Calculated properties

- C interstitial near the SiO₂/4H-SiC(11-20) interface, 4.6 Å from interface 2 in the amorphous SiO₂ layer, with 1 O and 1 Si nearest neighbors at charge +2 versus 1 O and 2 Si at charge -2: HSE (remark: one site in one model; a metastable level; includes a wider rearrangement of the stack; its rebonding leaves an atom further out short of a bond; not converged with the cell's size; this method missed its lab check) transition level above valence band of 4H-SiC (+2/+1) 1.69 eV, transition level below conduction band of 4H-SiC (+2/+1) 1.45 eV, transition level above valence band of amorphous SiO2 (+2/+1) 3.90 eV, transition level below conduction band of amorphous SiO2 (+2/+1) 3.58 eV